Computed values

crystal & case & theory & remark & impurity segregation energy with respect to a substitutional lattice site in bulk IrAl (negative if bound) [eV] \\
\hline
IrAl (CsCl prototype), Σ3 (111)[1-10] symmetric tilt grain boundary, Ti on Ir site & substituting on the most compressed Ir site, one solute atom per 0.62 nm² & r2SCAN meta-GGA & not checked against measurements & -0.95 \\